First-principles data

| crystal | symmetry | case | functional | remark | ⁹¹Zr Fermi contact term A_iso [MHz] |
|---|---|---|---|---|---|
| m-zirconia | - | oxygen–zirconium divacancy, charge -1, spin 1/2, on the O site with 3 Zr at a mean 2.09 Å, about C1 symmetry, nucleus: Zr with 7 O at 2.05 to 2.27 Å, 4.63 Å from the atom with the most spin | HSE06 | this charge is never the stable one; the isotropic part is numerically unsure by about 3 MHz; the isotropic part lacks core polarization | -2.25 |
| ZrSiO4 | I41/amd | vacancy of Si, charge -1, spin 1/2, about C1 symmetry, nucleus: Zr with 8 O at 2.10 to 2.28 Å, 3.1 Å from the atom with the most spin | r2SCAN on HSE06 geometries | the state is in doubt; the isotropic part is numerically unsure by about 3 MHz; the isotropic part lacks core polarization; in a test radical the isotropic part was over 25% off the all-electron value | 3.83 |
| monoclinic ordered Hf₀.₅Zr₀.₅O₂ | Pc | oxygen interstitial, polar orthorhombic phase, Hf and Zr in alternate (001) planes, charge -1, spin 1/2, about C1 symmetry, nucleus: Zr with 8 O at 2.07 to 2.51 Å, 2.11 Å from the atom with the most spin | r2SCAN on HSE06 geometries | this charge is never the stable one; the isotropic part is numerically unsure by about 3 MHz; the isotropic part lacks core polarization; in a test radical the isotropic part was over 25% off the all-electron value | 13.8 |